diamond cubic Si (Fd-3m), C on Si's site next to interstitial Cr, charge 0, spin 2, about Cs symmetry, nucleus: C with 3 Si at 1.91 to 1.94 Å and 1 Cr at 2.08 Å, part of the defect, 2.08 Å from the atom with the most spin by HSE06 hybrid DFT => spin density integrated over the atom's Voronoi cell -0.063 electrons, N$_s$↑ − N$_s$↓ in the atom's PAW sphere -0.010 electrons, local p-channel spin population (PAW-sphere projection) -0.053 electrons
alpha-quartz SiO2 (P3221), Ga on Si's site next to interstitial H, charge +1, spin 1/2, about C1 symmetry, nucleus: Si with 4 O at 1.60 to 1.64 Å, 3.86 Å from the atom with the most spin by DD-PBE0 on HSE06 geometries (remark: HSE06, which gave the structure, may spread the hole too far) => spin density integrated over the atom's Voronoi cell 0.000 electrons
monoclinic hafnium(IV) oxide, F$_\text{O}$–C$_\text{O}$, charge 0, spin 1/2, on the O site with 4 Hf at a mean 2.20 Å and the O site with 3 Hf at a mean 2.08 Å, about C1 symmetry, nucleus: Hf with 5 O at 2.07 to 2.17 Å, 1 F at 2.21 Å and 1 C at 2.23 Å, 2.23 Å from the atom with the most spin by PBEsol on HSE06 geometries (remark: this charge is never the stable one) => spin density integrated over the atom's Voronoi cell 0.055 electrons
HfZrO4 (Pc), F on O's site, polar orthorhombic phase, Hf and Zr in alternate (001) planes, charge 0, spin 1/2, on the O site with 1 Hf and 2 Zr at a mean 2.11 Å, about C1 symmetry, nucleus: Hf with 7 O at 2.06 to 2.23 Å, 3.38 Å from the atom with the most spin by PBEsol on HSE06 geometries => spin density integrated over the atom's Voronoi cell 0.024 electrons
4H-carborundum, point defect Ti$_\text{i}$, 4H polytype, charge +3, spin 1/2, about Cs symmetry, nucleus: Si with 4 C at 1.77 to 2.04 Å and 1 Ti at 2.31 Å, 2.31 Å from the atom with the most spin, mean of 2 alike by PBEsol on HSE06 geometries (remark: a mean over unlike nuclei or directions) => spin density integrated over the atom's Voronoi cell 0.017 electrons
zinc-blende InP (F-43m), interstitial P, charge 0, spin 1/2, about Cs symmetry, nucleus: In with 4 P at 2.45 to 2.60 Å, 2.45 Å from the atom with the most spin by DD-PBE0 on HSE06 geometries => spin density integrated over the atom's Voronoi cell 0.009 electrons
zinc-blende GeSi, point defect Si$_\text{i}$, an ordered alloy, charge -1, spin 1/2, about C1 symmetry, nucleus: Ge with 2 Ge at 2.39 to 2.59 Å and 2 Si at 2.53 to 2.55 Å, part of the defect and with the most spin by r²SCAN on HSE06 geometries (remark: the state is in doubt; probably depends on the cell's size) => spin density integrated over the atom's Voronoi cell 0.144 electrons
anatase TiO2 (I41/amd), Cu on Ti's site, charge -1, spin 1, about D2d symmetry, nucleus: Ti with 6 O at 1.90 to 2.01 Å, 3.01 Å from the atom with the most spin, mean of 4 alike by r²SCAN on HSE06 geometries => spin density integrated over the atom's Voronoi cell -0.003 electrons
cassiterite (tin(IV) oxide), point defect C$_\text{O}$, charge -1, spin 1/2, about C2v symmetry, nucleus: Sn with 6 O at 2.03 to 2.07 Å, 4.85 Å from the atom with the most spin, mean of 4 alike by r²SCAN on HSE06 geometries => spin density integrated over the atom's Voronoi cell 0.001 electrons
sinoite (disilicon dinitride oxide), point defect O$_\text{N}$, charge -2, spin 1/2, about C1 symmetry, nucleus: Si with 1 O at 1.71 Å and 2 N at 1.78 to 1.82 Å, 2.58 Å from the atom with the most spin by PBEsol on HSE06 geometries (remark: this charge is never the stable one) => spin density integrated over the atom's Voronoi cell 0.183 electrons
zinc-blende GaP (F-43m), interstitial Ga, charge +2, spin 1/2, about Td symmetry, nucleus: Ga with 4 P at 2.33 to 2.47 Å and 1 Ga at 2.87 Å, 2.87 Å from the atom with the most spin, mean of 6 alike by DD-PBE0 on HSE06 geometries => spin density integrated over the atom's Voronoi cell 0.016 electrons
beta-trisilicon tetranitride, point defect O$_\text{i}$, charge -1, spin 1/2, about Cs symmetry, nucleus: Si with 1 O at 1.76 Å and 4 N at 1.77 to 1.92 Å, 1.76 Å from the atom with the most spin by DD-PBE0 on HSE06 geometries (remark: this charge is never the stable one) => spin density integrated over the atom's Voronoi cell -0.011 electrons
gallium monoarsenide (GaAs), point defect As$_\text{i}$, charge 0, spin 1/2, about Cs symmetry, nucleus: Ga with 5 As at 2.44 to 2.72 Å, 2.72 Å from the atom with the most spin, mean of 2 alike by DD-PBE0 on HSE06 geometries => spin density integrated over the atom's Voronoi cell 0.017 electrons
A-type lanthanum sesquioxide, point defect Va$_\text{O}$, charge -1, spin 1/2, on the O site with 6 La at a mean 2.73 Å, about C3v symmetry, nucleus: La with 7 O at 2.31 to 2.75 Å, 3.98 Å from the atom with the most spin, mean of 3 alike by r²SCAN on HSE06 geometries (remark: this charge is never the stable one; the defect's images may have set the spin's place) => spin density integrated over the atom's Voronoi cell 0.007 electrons
aluminium nitride (AlN), point defect C$_\text{Al}$, charge 0, spin 1/2, about Cs symmetry, nucleus: Al with 4 N at 1.87 to 2.00 Å, 3.08 Å from the atom with the most spin, mean of 2 alike by DD-PBE0 on HSE06 geometries => spin density integrated over the atom's Voronoi cell 0.014 electrons
hafnon (hafnium(IV) silicate), point defect F$_\text{O}$, charge 0, spin 1/2, about Cs symmetry, nucleus: O with 1 Si at 1.65 Å and 2 Hf at 2.15 to 2.18 Å, 2.65 Å from the atom with the most spin by r²SCAN on HSE06 geometries (remark: this charge is never the stable one) => spin density integrated over the atom's Voronoi cell 0.079 electrons